Simulation summary

compound	symmetry	system	theory	result
AlCa₂Pt₃Si₄	C222	Ir(Pt) (4-fold site), 1 in 9	PBEsol	lattice parameter along the a axis 5.756 Å; b lattice parameter 5.779 Å; c 10.33 Å; average distance from the impurity site to the 4 nearest atoms 2.467 Å; relative change in mean atomic volume -0.377 %
half-Heusler TiPtGe	F-43m	Be substituting for Pt, 1 in 8	r²SCAN+D3(BJ)-ATM	substitution energy 3.89 eV
CaPt2O4	P42/mmc	Pb substituting for Pt, 1 in 8	SevenNet-l3i5 (machine-learned potential)	substitution energy 0.00 eV
AsCaFRu	P4/nmm	(100) slab, 6.0 Å film	PET-MAD-S 1.6 (machine-learned potential)	surface energy 1.38 J/m²
Al₂Ni₂Y	I4/mmm	-	PET-OMat-S (machine-learned potential)	lowest zone-centre optic mode frequency (negative when imaginary) 75.71 cm⁻¹
Bi3Sb3Se2Te7	P1	neutral Se interstitial, 30-atom cell	HSE06+D3(BJ)	computed largest eigenvalue gap in the neighborhood of the Fermi level 0.800 eV; computed electronic gap between occupied and empty levels 0.800 eV
Cu₂IrSc₄Zn	R-3m	neutral V(Sc) (8-fold site), 32-atom cell, from the pure elements	PBEsol	defect formation energy 2.76 eV
Be3CdZn3S7	R3m	neutral Li interstitial, 42-atom cell	PBEsol	computed largest eigenvalue gap in the neighborhood of the Fermi level 1.954 eV; computed electronic gap between occupied and empty levels 0.000 eV